Calculated properties

1. MnO6SnSr2 in #225: r2SCAN+U mean spins with what they induce (Mn) 3 μB
2. Au3Ca2Ge2 in #12: r²SCAN states at Fermi level with spin-orbit coupling 0.31 per eV per atom
3. IrLa2O6 in #14, 193Ir Mössbauer resonance: r²SCAN isomer shift against Ir metal (Ir) 0.99 mm/s
4. HfP2Se6 in #146: r2SCAN+rVV10 mean Bader charge (Hf) 2.06 e, mean Bader charge (P) 0.42 e, mean Bader charge (Se) -0.48 e
5. Mg8PdZn2 in #12: r²SCAN states at the Fermi level per eV per atom of its element (Pd 4d) 0.066, states at the Fermi level per eV per atom of its element (Zn 3d) 0.003
6. IrPd3Sc2Sn4 in #115: r²SCAN states at Fermi level with spin-orbit coupling 0.62 per eV per atom
7. GaH3O3 in #148: r²SCAN mean Bader basin volume (Ga) 7.0 Å³, mean Bader basin volume (O) 13.3 Å³, mean Bader basin volume (H) 1.5 Å³
8. Ba2F6Mn in #164: r2SCAN+U energy above hull 12 meV/atom, density 5.43 g/cm³
9. CrHCl4 in C2/c: HSE06 calculated least direct gap 4.12 eV
10. Mg2PdZn in #63: r²SCAN mean Bader charge (Mg) 1.52 e, mean Bader charge (Pd) -2.50 e, mean Bader charge (Zn) -0.54 e
11. Se3Th in #11: r2SCAN+rVV10 calculated least direct gap slope with log volume 4.91 eV, hydrostatic bulk modulus 28.6 GPa
12. MgFeRh4Ga2 in P4/mmm: r²SCAN resistivity times mean free path along worst axis 30.6 ×10⁻¹⁶ Ω m², spin polarisation of current 40 %